(01-12)-oriented GaVO2 surface in R-3m, #166, top layer O, then GaV / DFT-r2SCAN / moment within spheres of topmost atoms (V): 1.34 μB
CeZn3 in Pnma, #62, Al at infinite dilution / DFT-r2SCAN (remark: it replaces Zn) / heat of solution at saturation: -0.05 eV / change of volume: 3.3 Å³ per solute atom
ZnIn2SnP4 in I-42m, #121, missing indium atom (v_In) / r2SCAN with HSE06 band edges / transition level above valence band (+1/0): 1.11 eV / transition level below conduction band (+1/0): 0.35 eV
(110)-oriented CdBeO2 surface in I-42d, #122, top layer O, then CdBe, from the bulk band edges / DFT-r2SCAN / ionization energy: 6.2 eV
(110)-oriented Sr3ZnCoO6 surface in C2/c, #15, top layer O, then SrZn, O, Sr and O, from the bulk band edges / DFT-HSE06 / ionization energy: 5.2 eV
monoclinic ZrO2, lanthanum incorporated on the zirconium sublattice paired with silicon incorporated on the zirconium sublattice (La_Zr–Si_Zr) / DFT-r2SCAN / binding energy (positive if they attract) (La_Zr(-1) + Si_Zr(+1) → La_Zr–Si_Zr(0)): 1.21 eV / binding energy (positive if they attract) (La_Zr(-1) + Si_Zr(0) → La_Zr–Si_Zr(-1)): 0.77 eV
(111)-oriented argyrodite Ag7PS6 surface, top layer 3 S, then 6 Ag, 3 Ag, 3 Ag (out of Ag3S) and 4 S, from the bulk band edges / DFT-r2SCAN / electron affinity: 4.2 eV
Na5Pr4Si4O16F in I-4, #82, missing oxygen atom (v_O), 8g site at (0.2, 0.77, 0.05) / r2SCAN with HSE06 band edges (remark: further charges may be stable) / zero phonon line (hole capture at charge 0): 3.49 eV / relaxation energy (hole capture at charge 0): 1.33 eV / mean phonon energy (hole capture at charge 0): 67 meV / lower bound on the Huang Rhys factor (hole capture at charge 0): 20.0 / classical barrier to nonradiative capture (hole capture at charge 0): 0.87 eV / emission peak if radiative (hole capture at charge 0): 2.15 eV
AgInSeS in Cc, #9, nitrogen incorporated on the sulfur sublattice (N_S) / r2SCAN+rVV10 with HSE06 band edges / unpaired electrons (charge 0): 1 / unpaired electrons (charge -1): 0.00
ScPSe3S in P-1, #2, selenium self-interstitial (Se_i), growth conditions most conducive to defect formation / r2SCAN+rVV10 with HSE06 band edges (remark: further charges may be stable) / formation energy with Fermi level in mid gap: 1.30 eV
(10-1)-oriented MoO3 surface in Pc, #7, top layer half a plane of O, then O, from the bulk band edges / DFT-HSE06 / electron affinity: 5.7 eV; vs experimental value: MoO3 (Pnma): electron affinity 6.4 eV
(011)-oriented CaSe2O5 surface in Pbca, #61, top layer half a plane of O, then half a plane of O and Se, from the bulk band edges / DFT-r2SCAN / electron affinity: 2.6 eV
(010)-oriented Ag3Sb surface in Pmmn, #59, top layer 2 Ag, then AgSb / DFT-r2SCAN / work function: 4.0 eV
YMnSe3 in Pnma, (001) surface, ending in Se over Y / DFT-r2SCAN / outer atoms move out from slab middle (Se): 0.21 Å
ordered RbZnAs0.5P0.5 in P-6m2, #187, lithium incorporated on the zinc sublattice (Li_Zn), 1c site (1/3, 2/3, 0) / r2SCAN+rVV10 with HSE06 band edges / transition level above valence band (0/-1): 0.05 eV / transition level below conduction band (0/-1): 1.13 eV
(201)-oriented ordered LaSe0.75S0.25 surface in Cmmm, #65, top layer La, then La2Se3S / r2SCAN+rVV10 / work function: 2.3 eV
K2Te3 in Pnma, #62, oxygen incorporated on the tellurium sublattice (O_Te), Wyckoff position 4c at (0.24, 0.25, 0.79) / r2SCAN+rVV10 with HSE06 band edges (remark: further charges may be stable) / emission width at 300 K (electron capture at charge +1): 0.31 eV
vysotskite (PdS), fluorine incorporated on the sulfur sublattice (F_S), growth conditions most conducive to defect formation / r2SCAN with HSE06 band edges / formation energy with Fermi level at valence band top (charge +1): -0.73 eV / formation energy with Fermi level at valence band top (charge 0): 0.10 eV
Tb3WO6(BO3) in P63, #173, missing oxygen atom (v_O), Wyckoff position 6c at (0.2, 0.73, 0.67) / DFT-HSE06 (remark: further charges may be stable; 4f levels left out) / transition level above valence band (+2/+1): 3.58 eV / transition level below conduction band (+2/+1): 1.28 eV / transition level above valence band (+1/0): 3.76 eV / transition level below conduction band (+1/0): 1.10 eV
(102)-oriented Sc3RuRh2Ge3 surface in Amm2, #38, top layer 2 Ge, then 2 Sc and, on the other side, top layer RuGe, then Sc / DFT-r2SCAN / mean surface energy: 1.64 J/m² / mean tensile surface stress averaged over directions: 1.5 N/m
(100)-oriented ZrPtZn5 surface in P4/mmm, #123, top layer half a plane of Zn, then ZrPtZn2 / DFT-r2SCAN / work function: 4.1 eV
GaSe0.25S0.75 in P63/mmc, #194, randomly substituted solid solution / DFT-HSE06 / computed band gap: 2.2 eV
orthorhombic CaGe2O5, calcium on the germanium site (Ca_Ge), 4h site at (0.11, 0.65, 0.5) / DD-RSH-CAM (remark: further charges may be stable) / transition level above valence band (0/-1): 2.22 eV / transition level below conduction band (0/-1): 4.21 eV / transition level above valence band (-1/-2): 3.13 eV / transition level below conduction band (-1/-2): 3.30 eV
(10-10)-oriented hexagonal LuH3 surface, top layer H, then LuH2 / DFT-r2SCAN / surface energy: 1.2 J/m2